DFT results

Q: What does vdW-DF2 give for Rb₆Te₅Se (P31m) (remark: doubtful: the cell and its end members may not have kept one structure)?
A: The alloy formation enthalpy from the P-62m parent compounds RbSe and RbTe is 1.553 meV per atom.